TiAuGa (F-43m), (001) plane strained biaxially by -3.6% by DFT (PBEsol) -> volume 17.7 Å³ per atom
TiNbTa4 (F-43m) by MS1 -> volume 18.4 Å³ per atom